Calculated properties

Formula & Symmetry & System & Theory & Remark & Energy relative to the ferromagnetic start [meV per Cr atom] \\
\hline
Al2Cr & No. 62 & AFM, alternating (010) planes & LAK & doubtful: it includes the strain energy of another functional's geometry & -237.1 \\
GaCrSe3 & No. 11 & NM calculation & DFT-HSE06 & doubtful: it includes the strain energy of another functional's geometry & 2615 \\
In3Cr2Hf3 & No. 71 & NM calculation & mBEEF & doubtful: it includes the strain energy of another functional's geometry & 542.6 \\
Cr2Sr2O5 & No. 47 & AFM, alternating (001) planes & DFT-r2SCAN & doubtful: the run may have ended in a false, metastable or unconverged electronic or spin state & -100.2 \\
CrPtF6 & P-1 & spins alternating (100) planes & DFT-r2SCAN & doubtful: it includes the strain energy of another functional's geometry & 4.24 \\
CrLiCs2H6 & No. 164 & NM calculation & revTPSS & doubtful: it includes the strain energy of another functional's geometry & 2432 \\
CrW2Te4Se2 & No. 156 & NM calculation & DFT-r2SCAN & doubtful: it includes the strain energy of another functional's geometry & 686.8 \\
CrTlO2Cl2 & No. 25 & NM calculation & r2SCAN+rVV10 & doubtful & 1521 \\
Ag2Pt9Cr & No. 123 & NM calculation & DFT (LDA) & doubtful: it includes the strain energy of another functional's geometry & 154.9 \\
Sr2CrTaO6 & Fm-3m & no spin & DFT-PBEsol & - & 993.5 \\
Cr2Te2BrI & Pmm2 & spins alternating (110) planes & MS0 & doubtful: it includes the strain energy of another functional's geometry & 33.57 \\
layered lithium chromite & No. 166 & AFM, alternating (11-20) planes & PBEsol+U & doubtful: it includes the strain energy of another functional's geometry & 1.43 \\
CrRbI3 & No. 12 & AFM, alternating (001) planes & DFT-r2SCAN & doubtful: it includes the strain energy of another functional's geometry & -17.31 \\